Calculated properties

Formula  Functional  Remark  Formation energy (against CH4(g), H2O(g) and H2(g)) [eV]
CH$_{3}$CH$_{2}$C(O)CHCHCHCHCH adsorbate on Mo(110)  rev-vdW-DF2  this method missed its lab check  4.37